Simulation summary

1. aqueous conversion of [Cu(C4H5NO4)(H2O)]⁻ (distorted T-shaped, singlet, ligand bound by 1 amine N and 1 carboxyl O) to [Cu(C4H6NO4)(OH)]⁻ (linear, singlet, ligand bound by 1 carboxyl O, protonated at amine N), balanced by liquid water; ligand, in any protonation state: iminodiacetate: ωB97M-V/SMD//B3LYP-D4 with no outer waters (remark: not checked against measurements) ΔG° at 25 °C 16.3 kJ/mol
2. the aqueous conversion of [NbF4(OH)(H2O)] (distorted octahedral, singlet) to [NbF4(OH)(H2O)2] (pentagonal bipyramidal, singlet), balanced by liquid water: ωB97M-V/SMD//B3LYP-D4 with no outer waters (remark: not checked against measurements) ΔG° at 25 °C 23.0 kJ/mol
3. aqueous conversion of [Co(C2H4O7P2)(H2O)3]⁻ (octahedral, quintet, ligand bound by 1 alcohol O and 2 phosphoryl O, protonated at phosphoryl O) to [Co(C2H5O7P2)(OH)(H2O)3]⁻ (octahedral, singlet, ligand bound by 2 phosphoryl O, protonated at alcohol O and phosphoryl O), balanced by liquid water; ligand, in any protonation state: 1-hydroxyethane-1,1-diphosphonate: r2SCAN-D4/SMD//B3LYP-D4 with no outer waters (remark: not checked against measurements; a ligand is largely a radical, so the oxidation state is only formal) ΔG° at 25 °C -3.1 kJ/mol
4. aqueous conversion of [Cu(SO3)(H2O)3] (square pyramidal, doublet, ligand bound by 2 O) to [Cu(SO3)(H2O)2] (square planar, doublet, ligand bound by 2 O), balanced by liquid water; ligand, in any protonation state: sulfite: ωB97M-V/SMD//B3LYP-D4 with no outer waters (remark: not checked against measurements) ΔG° at 25 °C 6.3 kJ/mol
5. the aqueous conversion of [Ce(C3H3O4)(H2O)7]²⁺ (capped square antiprismatic, doublet, ligand bound by 2 carboxyl O, protonated at carboxyl O) to [Ce(C3H3O4)(H2O)8]²⁺ (tricapped trigonal prismatic, doublet, ligand bound by 1 carboxyl O, protonated at carboxyl O), balanced by liquid water; ligand, in any protonation state: malonate: ωB97M-V/SMD//B3LYP-D4 with no outer waters (remark: not checked against measurements) ΔG° at 25 °C 1.5 kJ/mol
6. the aqueous conversion of [MoO2(O2)(H2O)2] (roughly trigonal prismatic, singlet, ligand bound by 2 O) to [MoO(O2)(OH)2(H2O)] (octahedral, singlet, ligand bound by 2 O), balanced by liquid water; ligand, in any protonation state: peroxide: r2SCAN-D4/SMD//B3LYP-D4 with no outer waters (remark: not checked against measurements) ΔG° at 25 °C 0.0 kJ/mol
7. aqueous conversion of [Ta(C2H4O2)(OH)3(H2O)] (distorted octahedral, singlet, ligand bound by 2 alcohol O) to [Ta(C2H5O2)(OH)4] (octahedral, singlet, ligand bound by 1 alcohol O and 1 alcohol OH, protonated at coordinated alcohol O), balanced by liquid water; ligand, in any protonation state: ethylene glycol: ωB97M-V/SMD//B3LYP-D4 with no outer waters (remark: not checked against measurements) ΔG° at 25 °C 6.4 kJ/mol
8. aqueous conversion of [Sc(NO3)(H2O)5]²⁺ (pentagonal bipyramidal, singlet, ligand bound by 2 O) to [Sc(NO3)(H2O)6]²⁺ (square antiprismatic, singlet, ligand bound by 2 O), balanced by liquid water; ligand, in any protonation state: nitrate: PBE0-D3(BJ)/SMD//B3LYP-D4 with no outer waters (remark: not checked against measurements) ΔG° at 25 °C 17.8 kJ/mol
9. aqueous conversion of [PbF(H2O)3]⁺ (distorted seesaw, singlet) to [PbF(H2O)4]⁺ (square pyramidal, singlet), balanced by liquid water: LC-ωPBE-D3(BJ)/SMD//B3LYP-D4 with no outer waters (remark: not checked against measurements) ΔG° at 25 °C 11.7 kJ/mol
10. the aqueous conversion of [MoO2(C2H5O2)(OH)(H2O)] (distorted octahedral, singlet, ligand bound by 1 alcohol O and 1 alcohol OH, protonated at coordinated alcohol O) to [MoO2(C2H5O2)(OH)] (trigonal bipyramidal, singlet, ligand bound by 1 alcohol O and 1 alcohol OH, protonated at coordinated alcohol O), balanced by liquid water; ligand, in any protonation state: ethylene glycol: ωB97M-V/SMD//B3LYP-D4 with no outer waters (remark: not checked against measurements) ΔG° at 25 °C 0.5 kJ/mol
11. aqueous conversion of [BF2(OH)(H2O)] (tetrahedral, singlet) to [BF2(OH)] (trigonal planar, singlet), balanced by liquid water: r2SCAN-D4/SMD//B3LYP-D4 with no outer waters (remark: not checked against measurements) ΔG° at 25 °C 8.1 kJ/mol
12. aqueous conversion of [VO2(H2O)4]⁺ (distorted octahedral, singlet) to [VO2(H2O)3]⁺ (trigonal bipyramidal, singlet), balanced by liquid water: PBE0-D3(BJ)/SMD//B3LYP-D4 with no outer waters (remark: not checked against measurements) ΔG° at 25 °C -1.0 kJ/mol
13. formation of trigonal-bipyramidal [GaCl(OH)(H2O)3]⁺(aq) from octahedral [GaCl(OH)(H2O)4]⁺(aq) (both singlets), balanced by liquid water: ωB97M-V/SMD//B3LYP-D4 with 12 explicit outer waters and a learned potential's vibrations (remark: not checked against measurements; unsure by about 10 kJ/mol) ΔG° at 25 °C 5.0 kJ/mol
14. aqueous conversion of [SbF3(H2O)2] (roughly square pyramidal, singlet) to [SbF3(H2O)] (seesaw, singlet), balanced by liquid water: LC-ωPBE-D3(BJ)/SMD//B3LYP-D4 with no outer waters (remark: not checked against measurements) ΔG° at 25 °C -9.4 kJ/mol
15. the aqueous conversion of [As(C2H4NO2)(OH)2] (seesaw, singlet, ligand bound by 1 amine N and 1 carboxyl O) to [AsO(C2H4NO2)] (trigonal pyramidal, singlet, ligand bound by 1 amine N and 1 carboxyl O), balanced by liquid water; ligand, in any protonation state: glycinate: r2SCAN-D4/SMD//B3LYP-D4 with no outer waters (remark: not checked against measurements) ΔG° at 25 °C 9.9 kJ/mol
16. the aqueous conversion of [Zn(NH3)2(H2O)4]²⁺ (octahedral, singlet) to [Zn(NH3)2(H2O)3]²⁺ (trigonal bipyramidal, singlet), balanced by liquid water: LC-ωPBE-D3(BJ)/SMD//B3LYP-D4 with no outer waters (remark: not checked against measurements) ΔG° at 25 °C -13.8 kJ/mol